First-principles data

When the isolated neutral H–Ca diatomic system (zero of energy at infinitely separated atoms, lowest electronic state obtained) is calculated with scalar-relativistic MP2 (remark: not checked against measurements), the interaction energy (0.25 Å apart) is 352.2 eV, the interaction energy (0.3 Å apart) is 248.6 eV, the interaction energy (0.35 Å apart) is 179.2 eV, the interaction energy (0.4 Å apart) is 131.0 eV, the interaction energy (0.45 Å apart) is 97.04 eV and the interaction energy (0.5 Å apart) is 72.92 eV.
We ran scalar-relativistic r²SCAN on an isolated pair of neutral Mg and Au atoms (lowest electronic state found, relative to the separate atoms) (remark: not checked against measurements) and found that its interaction energy (2 Å apart) is -0.860 eV and its interaction energy (2.2 Å apart) is -1.840 eV.
We ran scalar-relativistic Hartree-Fock on the isolated neutral C–Ta diatomic system (zero of energy at infinitely separated atoms, lowest electronic state obtained) (remark: not checked against measurements) and found that its interaction energy (0.2 Å apart) is 6990.5 eV, its interaction energy (0.25 Å apart) is 4249.6 eV, its interaction energy (0.3 Å apart) is 2769.1 eV, its interaction energy (0.35 Å apart) is 1871.6 eV, its interaction energy (0.4 Å apart) is 1295.7 eV and its interaction energy (0.45 Å apart) is 919.8 eV.
When the isolated neutral Mn–Ru diatomic system (zero of energy at infinitely separated atoms, lowest electronic state obtained) is calculated with scalar-relativistic CCSD(T) (remark: not checked against measurements; less sure, as one determinant describes the pair poorly), the interaction energy (0.6 Å apart) is 988.1 eV, the interaction energy (1.4 Å apart) is 10.45 eV and the interaction energy (1.5 Å apart) is 5.419 eV.
We ran scalar-relativistic CCSD(T) on the isolated neutral Si–Ga diatomic system (zero of energy at infinitely separated atoms, lowest electronic state obtained) (remark: not checked against measurements) and found that its interaction energy (0.2 Å apart) is 8279.8 eV, its interaction energy (0.25 Å apart) is 5188.3 eV, its interaction energy (0.3 Å apart) is 3392.0 eV, its interaction energy (0.35 Å apart) is 2287.0 eV, its interaction energy (0.4 Å apart) is 1592.1 eV and its interaction energy (0.45 Å apart) is 1147.5 eV.
We ran scalar-relativistic ωB97M-V on the isolated neutral Ag–Au diatomic system (zero of energy at infinitely separated atoms, lowest electronic state obtained) (remark: not checked against measurements) and found that its interaction energy (0.4 Å apart) is 8232.8 eV, its interaction energy (0.45 Å apart) is 5726.3 eV, its interaction energy (0.5 Å apart) is 4106.6 eV, its interaction energy (0.6 Å apart) is 2264.5 eV, its interaction energy (0.7 Å apart) is 1301.8 eV and its interaction energy (0.8 Å apart) is 764.2 eV.
When the isolated neutral Kr–Rb diatomic system (zero of energy at infinitely separated atoms, lowest electronic state obtained) is calculated with scalar-relativistic LDA (remark: not checked against measurements), the interaction energy (1.3 Å apart) is 66.05 eV, the interaction energy (1.4 Å apart) is 47.96 eV, the interaction energy (1.5 Å apart) is 35.14 eV, the interaction energy (1.6 Å apart) is 25.58 eV, the interaction energy (1.8 Å apart) is 13.52 eV and the interaction energy (2 Å apart) is 7.019 eV.
When an isolated pair of neutral S and Xe atoms (lowest electronic state found, relative to the separate atoms) is calculated with scalar-relativistic ωB97M-V (remark: not checked against measurements), the interaction energy (2 Å apart) is 2.148 eV, the interaction energy (2.2 Å apart) is 0.796 eV, the interaction energy (2.4 Å apart) is 0.458 eV, the interaction energy (2.6 Å apart) is 0.523 eV, the interaction energy (2.8 Å apart) is 0.331 eV and the interaction energy (3 Å apart) is 0.132 eV.